Computed values

scalar-relativistic LDA run on isolated neutral Rb–Re atom pair, lowest-energy state found, with respect to the isolated atoms (remark: not checked against measurements; lacks spin-orbit coupling, which matters here) finished: interaction energy at a separation of 1.1 Å = 141.8 eV, interaction energy at a separation of 1.2 Å = 90.97 eV, interaction energy at a separation of 1.3 Å = 58.99 eV, interaction energy at a separation of 1.4 Å = 38.53 eV, interaction energy at a separation of 1.5 Å = 25.04 eV, interaction energy at a separation of 1.6 Å = 15.94 eV
scalar-relativistic r2SCAN run on isolated neutral B–Mo atom pair, lowest-energy state found, with respect to the isolated atoms (remark: not checked against measurements) finished: interaction energy at a separation of 0.4 Å = 864.9 eV, interaction energy at a separation of 0.45 Å = 624.6 eV, interaction energy at a separation of 0.5 Å = 462.4 eV, interaction energy at a separation of 0.6 Å = 268.0 eV, interaction energy at a separation of 0.7 Å = 160.1 eV, interaction energy at a separation of 0.8 Å = 95.44 eV
scalar-relativistic Hartree-Fock run on isolated neutral Ne–Tl atom pair, lowest-energy state found, with respect to the isolated atoms (remark: not checked against measurements; lacks spin-orbit coupling, which matters here) finished: interaction energy at a separation of 1.5 Å = 12.90 eV, interaction energy at a separation of 1.6 Å = 8.680 eV, interaction energy at a separation of 1.8 Å = 4.094 eV, interaction energy at a separation of 2 Å = 2.025 eV, interaction energy at a separation of 2.2 Å = 1.037 eV, interaction energy at a separation of 2.4 Å = 0.542 eV
scalar-relativistic Hartree-Fock run on an isolated pair of neutral Cu and Ru atoms, lowest electronic state found, relative to the separate atoms (remark: not checked against measurements) finished: interaction energy at a separation of 2.2 Å = 0.623 eV
scalar-relativistic r2SCAN run on isolated neutral C–Zn atom pair, lowest-energy state found, with respect to the isolated atoms (remark: not checked against measurements) finished: interaction energy at a separation of 0.125 Å = 8704.0 eV, interaction energy at a separation of 0.15 Å = 6293.4 eV, interaction energy at a separation of 0.2 Å = 3565.7 eV, interaction energy at a separation of 0.25 Å = 2201.3 eV, interaction energy at a separation of 0.3 Å = 1460.4 eV, interaction energy at a separation of 0.35 Å = 1022.0 eV
scalar-relativistic r2SCAN run on isolated neutral Mg–Ir atom pair, lowest-energy state found, with respect to the isolated atoms (remark: not checked against measurements; lacks spin-orbit coupling, which matters here) finished: interaction energy at a separation of 0.9 Å = 168.8 eV, interaction energy at a separation of 1 Å = 106.0 eV, interaction energy at a separation of 1.1 Å = 66.80 eV, interaction energy at a separation of 1.2 Å = 42.52 eV, interaction energy at a separation of 1.3 Å = 27.26 eV, interaction energy at a separation of 1.4 Å = 17.48 eV
scalar-relativistic CCSD(T) run on isolated neutral Li–Ar atom pair, lowest-energy state found, with respect to the isolated atoms (remark: not checked against measurements) finished: interaction energy at a separation of 1.2 Å = 12.00 eV, interaction energy at a separation of 1.3 Å = 8.028 eV, interaction energy at a separation of 1.4 Å = 5.344 eV, interaction energy at a separation of 1.5 Å = 3.551 eV, interaction energy at a separation of 1.6 Å = 2.363 eV, interaction energy at a separation of 1.8 Å = 1.075 eV
scalar-relativistic r2SCAN run on isolated neutral F–Ar atom pair, lowest-energy state found, with respect to the isolated atoms (remark: not checked against measurements) finished: interaction energy at a separation of 2.4 Å = -0.094 eV
scalar-relativistic r2SCAN run on isolated neutral Ge–Rb atom pair, lowest-energy state found, with respect to the isolated atoms (remark: not checked against measurements) finished: interaction energy at a separation of 0.3 Å = 7679.4 eV, interaction energy at a separation of 0.35 Å = 5151.4 eV, interaction energy at a separation of 0.4 Å = 3601.9 eV, interaction energy at a separation of 0.45 Å = 2567.9 eV, interaction energy at a separation of 0.5 Å = 1882.6 eV, interaction energy at a separation of 0.6 Å = 1070.5 eV
scalar-relativistic ωB97M-V run on isolated neutral C–P atom pair, lowest-energy state found, with respect to the isolated atoms (remark: not checked against measurements) finished: interaction energy at a separation of 1.3 Å = -2.738 eV, interaction energy at a separation of 1.4 Å = -4.602 eV
scalar-relativistic MP2 run on isolated neutral Kr–Rh atom pair, lowest-energy state found, with respect to the isolated atoms (remark: not checked against measurements) finished: interaction energy at a separation of 1 Å = 186.4 eV, interaction energy at a separation of 1.1 Å = 116.6 eV, interaction energy at a separation of 1.2 Å = 73.53 eV, interaction energy at a separation of 1.3 Å = 46.84 eV, interaction energy at a separation of 1.4 Å = 29.95 eV, interaction energy at a separation of 1.5 Å = 19.10 eV
scalar-relativistic MP2 run on isolated neutral Mn–Hf atom pair, lowest-energy state found, with respect to the isolated atoms (remark: not checked against measurements; lacks spin-orbit coupling, which matters here; less sure, as one determinant describes the pair poorly; far from CCSD(T), as second order isn't enough) finished: interaction energy at a separation of 1.3 Å = 17.33 eV, interaction energy at a separation of 1.4 Å = 6.092 eV, interaction energy at a separation of 1.5 Å = 0.106 eV, interaction energy at a separation of 1.6 Å = -1.951 eV
scalar-relativistic MP2 run on isolated neutral Mg–K atom pair, lowest-energy state found, with respect to the isolated atoms (remark: not checked against measurements) finished: interaction energy at a separation of 0.125 Å = 11416.2 eV, interaction energy at a separation of 0.15 Å = 8346.3 eV, interaction energy at a separation of 0.2 Å = 4831.6 eV, interaction energy at a separation of 0.25 Å = 3034.4 eV, interaction energy at a separation of 0.3 Å = 2048.0 eV, interaction energy at a separation of 0.35 Å = 1470.9 eV
scalar-relativistic PBE0 run on an isolated pair of neutral Se and Br atoms, lowest electronic state found, relative to the separate atoms (remark: not checked against measurements) finished: interaction energy at a separation of 0.3 Å = 7705.0 eV, interaction energy at a separation of 0.35 Å = 5168.4 eV, interaction energy at a separation of 0.4 Å = 3614.8 eV, interaction energy at a separation of 0.45 Å = 2574.6 eV, interaction energy at a separation of 0.5 Å = 1886.8 eV, interaction energy at a separation of 0.6 Å = 1074.9 eV
scalar-relativistic CCSD(T) run on isolated neutral Mg–Si atom pair, lowest-energy state found, with respect to the isolated atoms (remark: not checked against measurements) finished: interaction energy at a separation of 0.1 Å = 12417.5 eV, interaction energy at a separation of 0.125 Å = 8720.7 eV, interaction energy at a separation of 0.15 Å = 6438.0 eV, interaction energy at a separation of 0.2 Å = 3809.2 eV, interaction energy at a separation of 0.25 Å = 2400.7 eV, interaction energy at a separation of 0.3 Å = 1593.3 eV
scalar-relativistic MP2 run on an isolated pair of neutral He and La atoms, lowest electronic state found, relative to the separate atoms (remark: not checked against measurements) finished: interaction energy at a separation of 2.4 Å = 0.429 eV, interaction energy at a separation of 2.6 Å = 0.357 eV, interaction energy at a separation of 2.8 Å = 0.307 eV, interaction energy at a separation of 3 Å = 0.263 eV, interaction energy at a separation of 3.25 Å = 0.216 eV